Calculated properties

| formula | symmetry | case | theory | remark | result |
|---|---|---|---|---|---|
| orthorhombic W6PCl17 | Imm2, #44 | neutral F in an interstitial position, simulation box of 24 atoms | DFT-r2SCAN | - | net spin moment of the cell 1 μB |
| tetragonal Li2KF3(100) surface | I4/mmm, #139 | slab thickness = 3.8 Å | N12-SX | - | ionization energy 8.57 eV |
| ordered Mg2In2.5Ga0.5 | - | film, in (001) orientation,, thickness ≈ 14 Å, indices referred to the ordered cell | DFT-HSE06 | - | computed band gap 0.00 eV |
| monoclinic MnCa2Br6 | C2/m, #12 | - | LDA+U | doubtful | electron effective mass 1.23 electron masses |
| orthorhombic ordered Sn0.75Si0.25O2 | Immm, #71 | neutral O self-interstitial, 36-atom supercell, elemental reference states | r2SCAN+D3(BJ) | - | formation energy 2.17 eV |
| CuAu2Ta | - | film, in (110) orientation,, roughly 8 Å in thickness, outermost Au sites occupied by Ag | TM | - | work function 4.31 eV |
| ScMnF5 | C2/c | neutral Cu interstitial, 28-atom cell | AM05+U | - | net spin moment of the cell 19 μB; largest spin moment on one atom 4.722 μB |
| monoclinic Sc4AsTe4(010) surface | C2/m, #12 | slab thickness = 6.0 Å | DFT-HSE06 | doubtful: it includes the strain energy of another functional's geometry | surface energy 0.82 J/m² |
| tetragonal In3Sc2YN6 | P4/mmm, #123 | Sr atom occupying an Y lattice site, on 1 of 4 sublattice sites | DFT-r2SCAN | - | lattice constant a 3.316 Å; lattice constant c 13.89 Å; mean distance from the doped site to its 6 nearest neighbours 2.437 Å; change in volume per atom 1.032 % |
| BaSr2Mg2In2 | R-3m | (11-20) surface, 10.4 Å film | DFT-PBEsol | - | work function 3.11 eV |
| monoclinic TiZr2Co2Ge4 | Cm, #8 | - | DFT-r2SCAN | - | formation energy -0.57 eV per atom |
| trigonal ZnCoZr | P31m, #157 | Au atom occupying a Co lattice site (9-fold site), on 1 of 9 sublattice sites | r2SCAN+rVV10 | - | density of states within about 0.4 eV of the Fermi level 0.748 states/eV per atom |
| hexagonal Hf5Ge3 | P6_3/mcm, #193 | Ti atom occupying a Hf lattice site (15-fold site), on 1 of 20 sublattice sites | DFT-HSE06 | - | density of states within about 0.4 eV of the Fermi level 0.379 states/eV per atom |
| tetragonal ordered Cd0.2Zn0.8S0.2Se0.8 | I-4m2, #119 | - | Stillinger-Weber (force field) | - | elastic constant C44 35.43 GPa; Poisson's ratio (Hill average) 0.301; longitudinal speed of sound in a polycrystal 4.571 km/s; transverse speed of sound in a polycrystal 2.437 km/s; elastic Debye temperature 284.4 K |
| rutile VO2 | P42/mnm | (110) surface, 9.6 Å film | DFT-r2SCAN | - | density of states within about 0.2 eV of the Fermi level 0.363 states/eV per atom; spin polarisation near the Fermi level 100 %; largest spin moment on one atom 1.382 μB |
| hexagonal AlGaSc | P-6m2, #187 | Hf atom occupying a Sc lattice site, on 1 of 12 sublattice sites | DFT-PBEsol | - | density of states within about 0.4 eV of the Fermi level 0.359 states/eV per atom |
| alpha′-InAg3 | - | Be atom occupying an Ag lattice site, on 1 of 24 sublattice sites | DFT-PBEsol | - | density of states within about 0.4 eV of the Fermi level 0.297 states/eV per atom |
| tetragonal NbBe12 | I4/mmm, #139 | - | DFT (LDA) | - | density of states within about 0.4 eV of the Fermi level 0.197 states/eV per atom |
| orthorhombic Cu2V3Ta | Amm2, #38 | - | DFT-r2SCAN | - | volume 13.6 Å³ per atom |
| CaCuAl | Pnma | (100) surface, 3.5 Å film | PET-OMat-S (machine-learned potential) | - | surface energy 0.92 J/m² |
| tetragonal AlZnPdRh(110) surface | P4mm, #99 | slab thickness = 6.4 Å | DFT-PBEsol | - | surface energy 1.75 J/m² |
| tetragonal Rh4Mo | I4/mmm, #139 | - | DFT-r2SCAN | - | density of states within about 0.4 eV of the Fermi level 1.078 states/eV per atom; shear modulus (Hill average) 145.2 GPa; Young's modulus (Hill average) 370.7 GPa; elastic constant C11 504.8 GPa; elastic constant C12 119.9 GPa; elastic constant C13 198.6 GPa |
| tetragonal Rh3Ir(100) surface | I4/mmm, #139 | slab thickness = 5.7 Å | rev-vdW-DF2 | - | density of states within about 0.2 eV of the Fermi level 1.418 states/eV per atom |
| BeZnS2 | Cm | - | PET-OMat-S (machine-learned potential) | - | volume 17.3 Å³ per atom |
| rhombohedral Al3Ag3Co(11-20) surface | R3m, #160 | slab thickness = 5.7 Å | DFT-PBEsol | - | computed band gap 0.00 eV |
| tetragonal ordered Nb3Mo0.75W0.25 | I4/mmm, #139 | - | DFT-r2SCAN | - | volume 17.3 Å³ per atom |
| orthorhombic ordered Hf0.25Ti0.75Si | Pmc2_1, #26 | - | DFT-r2SCAN | - | lattice constant a 7.327 Å; lattice constant b 5.061 Å; lattice constant c 6.622 Å; density 5.876 g/cm³; mean distance to the nearest neighbour 2.492 Å; shortest distance between two atoms 2.381 Å |
| monoclinic V3CaO8(110) surface | C2/m, #12 | slab thickness = 9.3 Å | DFT-HSE06 | - | ionization energy 6.65 eV |
| orthorhombic PtTa(001) surface | Pmma, #51 | slab thickness = 10.0 Å | SevenNet-0 (machine-learned potential) | - | surface energy 1.98 J/m² |
| rhombohedral ZnCu2PdY4(11-20) surface | R-3m, #166 | slab thickness = 7.3 Å | DFT-PBEsol | - | surface energy 1.22 J/m² |
| ZrTe3 | P21/m | Ti substituting for Zr, 1 in 8 | PET-OMAD-S (machine-learned potential) | doubtful: it includes the strain energy of another functional's geometry | substitution energy 0.90 eV |
| InZnPt | - | film, in (110) orientation,, around 11 Å in thickness | HISS | doubtful | density of states within about 0.2 eV of the Fermi level 0.358 states/eV per atom |